DFT results

shorted thin-film capacitor of wurtzite-structured Al₀.₆₇Sc₀.₃₃N(0001) with Si-terminated NiSi₂(111) as top and bottom electrodes, 8 cation planes thick, ordered alloy with zigzag chains of the rarer cation, fluorite-type NiSi2 strained to fit the film, abrupt single-domain model, at the interface that the polarization points away from by r2SCAN+rVV10 (remark: not checked against measurements) -> areal density of contacts from the film's N to the electrode's Si 8.4 per nm², shortest length of contacts from the film's N to the electrode's Si 1.79 Å, mean length of contacts from the film's N to the electrode's Si 1.83 Å, areal density of contacts from the film's Al to the electrode's Si 1.2 per nm², shortest length of contacts from the film's Al to the electrode's Si 2.72 Å, mean length of contacts from the film's Al to the electrode's Si 2.72 Å